tetragonal WSi2(110) (9.1 Å thick) was studied in PBEsol, where its electronic density of states near the Fermi level (within about 0.2 eV) equals 0.483 states/eV per atom.
Within r2SCAN, a free-standing 2D crystal of TaS2 (tantalum sulfide) (R-3m, no. 166) (N = 4 layers) is found to have an electronic density of states near the Fermi level (within about 0.2 eV) of 0.467 states/eV per atom.
The (010) surface plane of CrWB2 (chromium tungsten boride) (Amm2, no. 38) (6.1 Å thick) was studied in LDA (remark: doubtful), where its electronic density of states near the Fermi level (within about 0.2 eV) equals 0.726 states/eV per atom.
Within PBE, FeB-type TiSi(001) (Pnma, no. 62) (7.4 Å thick) is found to have an electronic density of states near the Fermi level (within about 0.2 eV) of 1.030 states/eV per atom.
The (110) surface plane of PdBiSb (palladium bismuth antimonide) (P-1, no. 2) (9.4 Å thick) was studied in PBE, where its electronic density of states near the Fermi level (within about 0.2 eV) equals 0.514 states/eV per atom.
Within r2SCAN, a (100) thin film of MnFeB2 (manganese iron boride) (~7 Å thick, indexed on the ordered crystal's axes, outermost Fe replaced by V) is found to have an electronic density of states near the Fermi level (within about 0.2 eV) of 0.389 states/eV per atom, a spin polarization ratio near the Fermi energy of 24.48 % and a max. atomic spin moment m_s of 2.906 μB.
The (001) surface plane of Ru-Ni-Cu compound Ru2Ni2Cu (C2/m, no. 12) (5.4 Å thick) was studied in PBE, where its electronic density of states near the Fermi level (within about 0.2 eV) equals 2.210 states/eV per atom.
Within PBEsol, B2 CoAl (Pm-3m) is found to have an electronic density of states near the Fermi level (within about 0.2 eV) of 0.455 states/eV per atom and a mean Fermi speed of 3.103 10⁵ m/s.
Within PBE, Ni2AlSb (nickel aluminum antimonide) (Pmm2, no. 25) is found to have an electronic density of states near the Fermi level (within about 0.2 eV) of 0.413 states/eV per atom and a mean Fermi speed of 4.917 10⁵ m/s.
orthorhombic MoGe2(001) (8.5 Å thick) was studied in PBE, where its electronic density of states near the Fermi level (within about 0.2 eV) equals 0.480 states/eV per atom.
Al (Fm-3m) was studied in optB88-vdW, where its electronic density of states near the Fermi level (within about 0.2 eV) equals 0.414 states/eV per atom and its mean Fermi speed equals 14.54 10⁵ m/s.
Within PBE, ordered Sn0.5Ge0.5 (R-3m, no. 166) is found to have an electronic density of states near the Fermi level (within about 0.2 eV) of 0.186 states/eV per atom and a mean Fermi speed of 5.209 10⁵ m/s.
Within AM05, CaF2-type NiSi2(111) (9.4 Å thick) is found to have an electronic density of states near the Fermi level (within about 0.2 eV) of 0.346 states/eV per atom.
Within PBEsol, a (111) film of CoSi2 (about 12 Å thick, with Ta for the outermost Si) is found to have an electronic density of states near the Fermi level (within about 0.2 eV) of 0.343 states/eV per atom.
Ge1 Pb1 Sn1 Te4 (R3m, no. 160) was studied in LDA, where its electronic density of states near the Fermi level (within about 0.2 eV) equals 0.569 states/eV per atom.
Within PBE, C1 N1 Nb1 Ta1 (Cm, no. 8) is found to have an electronic density of states near the Fermi level (within about 0.2 eV) of 0.528 states/eV per atom and a mean Fermi speed of 3.330 10⁵ m/s.
Within PBE, ordered Hf0.5Ti0.5C(010) (Pmmn, no. 59) (6.8 Å thick) is found to have an electronic density of states near the Fermi level (within about 0.2 eV) of 0.177 states/eV per atom.
Within PBE, orthorhombic NiGe(100) (Pnma, no. 62) (10.6 Å thick) is found to have an electronic density of states near the Fermi level (within about 0.2 eV) of 0.452 states/eV per atom.
The (110) surface of AuCdSb (F-43m) (4.7 Å film) was studied in LDA, where its electronic density of states near the Fermi level (within about 0.2 eV) equals 0.266 states/eV per atom.
Within vdW-DF-cx, Cr1 Fe1 Se1 Te1 (P3m1, no. 156) is found to have an electronic density of states near the Fermi level (within about 0.2 eV) of 0.512 states/eV per atom, a mean Fermi speed of 3.129 10⁵ m/s, a spin polarization ratio near the Fermi energy of 75.44 % and a max. atomic spin moment m_s of 3.247 μB.
Within r2SCAN, the (11-20) surface plane of Ag-Co-Ni-Al compound AgCoNiAl3 (P3m1, no. 156) (6.3 Å thick) is found to have an electronic density of states near the Fermi level (within about 0.2 eV) of 0.638 states/eV per atom.
CaZrCo4Si4 (C2/m) was studied in PW91, where its electronic density of states near the Fermi level (within about 0.2 eV) equals 0.542 states/eV per atom.
The (100) surface plane of LiYAlSi2 (lithium yttrium aluminum silicide) (Imm2, no. 44) (4.0 Å thick) was studied in PBEsol, where its electronic density of states near the Fermi level (within about 0.2 eV) equals 0.560 states/eV per atom.
Within rev-vdW-DF2, a free-standing 2D crystal of Hf1 Se2 Sn1 Te2 (Pm, no. 6) (1L nanosheet) (remark: doubtful) is found to have an electronic density of states near the Fermi level (within about 0.2 eV) of 0.248 states/eV per atom.